orthorhombic Gd₂TiO₅ | HSE06 | computed minimum direct energy gap: 5.25 eV
AgScInO₃(OH) (space group P2₁/m) | DD-RSH-CAM with spin-orbit coupling | computed DD-RSH-CAM minimum direct gap minus fundamental gap: 0.06 eV
Sm₂O₂(CO₃) (space group Cmcm) | r2SCAN (on a learned potential's structures, which DFT didn't relax again where its forces were small, with any size correction from that potential's own relaxations) | interstitial Cu migration barrier along the lowest-energy path: 2.16 eV
CaBeSi2S6 (space group P4/nbm) | r2SCAN+rVV10 | elongation of the equilibrium morphology: 2.9 | flatness of the minimum-surface-energy crystal shape: 1 | relative area of the most exposed facet family in the Wulff construction: 69 % | mean specific surface energy of the Wulff polyhedron: 0.40 J/m2 | energy of formation of a 5 nm nanocrystal: -1.098 eV atom⁻¹ | ECS sphericity: 0.78
PaCuSi (space group P6₃/mmc), (101̄3)-oriented surface | r²SCAN | E_vac − EF: 3.67 eV
CaCd₁₅Ge₁₅SiAs₃₂ (space group P1) | HSEsol | enthalpy of formation: -0.12 eV atom⁻¹
Ga₂GeTe (space group P4̄m2) | r2SCAN+rVV10 | magnetic moment per atom: 0.00 μ_B/atom
InH₂F₅ (space group P2₁/m), (001)-oriented surface | r2SCAN+rVV10 | ionization potential (semilocal DFT): 10.63 eV | semilocal electron affinity χ = E_vac − EC: 4.80 eV